Simulation summary

At the r2SCAN meta-GGA level, a (2-1-11)-oriented Th6Y3N8 surface [P-31m] shows a work function of 2.72 eV.
According to HSE06+D3, Ga5As5H5I2BrCl2 [Pmn21] has a calculated band gap of 2.42 eV.
According to DFT (PBEsol), AlZn2Ag [R-3m] has a formation energy of -0.02 eV/atom.
At the r2SCAN meta-GGA level, BeVSi [P6_3/mmc] shows a formation energy of -0.28 eV/atom.